We ran DFT-r2SCAN on an O atom (bonded to 2 Ga and 1 Zn; 3.42 Å from the defect) at interstitial H (charge -1; as H on metal; nearest metals Ga at 1.6 Å, Zn at 2.1 Å, Ga at 3.2 Å, Zn at 3.4 Å and In at 3.7 Å) in reduced-density amorphous InGaZnO4 (ρ = 4.75 g cm⁻³) (remark: not checked against measurements; a learned potential made the glass; usually not the lowest form at this charge; without the cell's charged background, about 0.2 eV higher per unit of positive charge; with the core hole its sign may differ) and found that its initial-state chemical shift of the O 1s binding energy from its mean in the defect-free film is -0.85 eV and its initial-state oxygen 1s core-electron binding energy minus that of the same atom without the defect is -0.09 eV.
We ran DFT-r2SCAN on N at the O position neighboring C at the O position in beta-Ga2O3 (in its lowest form at each charge) (remark: not checked against measurements) and found that its lowest principal value of the force dipole tensor at defect charge q = +1, Fermi level at the top of the valence band (positive when it dilates the crystal) is -1.1 eV, its intermediate principal value of the elastic dipole tensor (positive = expansive) for charge state +1, Fermi level at the VBM is 9.9 eV and its most positive principal value of the elastic dipole tensor for charge state +1, Fermi level pinned at the VBM (positive for an expansive defect) is 14.7 eV.
When the reaction cyclo[CH(SiH3)CHCHCHCH]* → (Cp)* + SiH3* on Sc/Si-terminated ScSi(010) (axes c < a < b) is calculated with harmonic transition-state theory on optB88-vdW//rev-vdW-DF2 (remark: the same calculation in rev-vdW-DF2 missed its lab check on barriers; the program warned about an electronic state), the log10 of the forward rate constant in s⁻¹ at 200 °C is 9.0, the log10 of the forward rate constant in s⁻¹ at 300 °C is 9.7 and the log10 of the forward rate constant in s⁻¹ at 400 °C is 10.3.
When the gas-phase ion-pair dissociation e⁻ + SnF4(AsH3) → SnF3(AsH3)⁺ + F⁻ + e⁻ is calculated with r2SCAN-D4//ωB97X-D3(BJ) (remark: not checked against measurements), the 0 K thermochemical threshold energy is 9.13 eV.
We ran DFT-PBEsol on the As interstitial in baddeleyite (ZrO2) (in the lowest form on its migration path) (remark: not checked against measurements) and found that its relaxation volume ΔV_rel of the -1 charge state, Fermi energy at the valence band edge is 12.2 Å^3 and its Ω_rel for q = -1 with E_F at the conduction-band minimum is 11.2 Å^3.
We ran r2SCAN+rVV10 on a full inhibitor layer of 1,2,4-triazole (bound by triazole + OH* → C2H2N3* + H2O) on amorphous SiO2 film surface with an areal OH density of 4.1/nm² (1.45 nm² cell, 3.4 molecules per nm²) (remark: this method missed its lab check on layers' densities and losses; one patch of a glass that a learned potential made; the full layer is unfavourable at 200 °C and 100 Pa; the slab has a lower form; this layer may not form) and found that its mean reaction energy per molecule is 0.49 eV and its ΔE for re-adding the most weakly bound molecule to the layer is 0.67 eV.
We ran PBE0-D3(BJ)//ωB97X-D3(BJ) on the gas-phase ion-pair formation e⁻ + SnCl2(OEt) → SnCl(OEt)⁺ + Cl⁻ + e⁻ (remark: not checked against measurements) and found that its 0 K thermochemical threshold energy is 7.41 eV.
When the reaction SiCl3CH3* → CH3* + SiCl3* on Si-terminated C49-TiSi2(021) (axes a < c < b) is calculated with harmonic transition-state theory on r2SCAN+rVV10//rev-vdW-DF2 (remark: the same calculation in rev-vdW-DF2 missed its lab check on barriers), the log10 of the forward rate constant in s⁻¹ at 200 °C is -7.4, the log10 of the forward rate constant in s⁻¹ at 300 °C is -4.0, the log10 of the forward rate constant in s⁻¹ at 400 °C is -1.6, the base-10 logarithm of the per-site reverse rate constant in s⁻¹ at 300 °C and unit coverages is -10.9 and the log10 of the reactive uptake coefficient per gas-surface collision at T = 300 °C is -17.0.
We ran transition-state theory with Eckart tunneling on ωB97M-V//ωB97X-D3(BJ) on the gas-phase formation of AlH(NH2NH)(CH3) and CH4 from AlH(CH3)2 and N2H4 by protonolysis (remark: this method missed its lab check on rates) and found that its high-pressure-limit log₁₀(reaction efficiency per collision) at 100 °C is -7.5, its high-pressure-limit log₁₀(reaction efficiency per collision) at 200 °C is -7.0, its high-pressure-limit log₁₀(reaction efficiency per collision) at 300 °C is -6.7 and its high-pressure-limit log₁₀(reaction efficiency per collision) at 400 °C is -6.4.
When Mo-terminated A15 Mo3Al(110) with a flat, clean surface (cut with its top layer 0.87 Å above the next (Al) layer, primitive surface cell) is calculated with r2SCAN + Boltzmann transport (remark: this method missed its lab check on pure metals), the non-specularity 1 − p of electron scattering (0 if specular) is 0.190, the thickness-normalized surface resistivity contribution, Δρ·t per surface, thick film, current-direction average is 4.39 μΩ cm nm, the one surface's contribution to (ρ − ρ_0)d in a thick film with current along [001] is 3.41 μΩ cm nm, the one surface's contribution to (ρ − ρ_0)d in a thick film with current along [1-10] is 5.38 μΩ cm nm, the diffuse scattering fraction 1 - p before relaxation (0 for specular scattering) is 0.183 and the dρ/d(1/t) per surface in the thick-film limit for specularity parameter p = 0 is 23.09 μΩ cm nm.
We ran r2SCAN+rVV10 on PH3 adsorbed on bare rutile SnO2(110) (coverage 0.78 per nm², intact) (remark: electrons probably enter the slab's conduction band, so it's sensitive to the cell and method; a lower structure may have been missed) and found that its shortest bond from adsorbate P to surface O is 1.53 angstrom and its largest change in P-H bond length on adsorption is -0.021 angstrom.
When an In atom (bonded to 5 O; to 6 O without the defect; 3.80 Å from the defect) at interstitial H (charge -1; as a hydroxyl; nearest metals Ga at 2.5 Å, Zn at 2.8 Å, In at 2.9 Å, Ga at 3.0 Å and Zn at 3.3 Å) in amorphous indium gallium zinc oxide with an atomic ratio of In:Ga:Zn = 1:1:2 is calculated with DFT-r2SCAN (remark: such values missed their lab check, which had only other elements; a learned potential made the glass; metals trap two of the electrons, and in HSE06 such forms are almost never as stable as charge +1; includes a lasting rearrangement of the glass), the quadrupole coupling constant C_Q of ¹¹⁵In is -243 MHz and the electric field gradient asymmetry parameter is 0.43.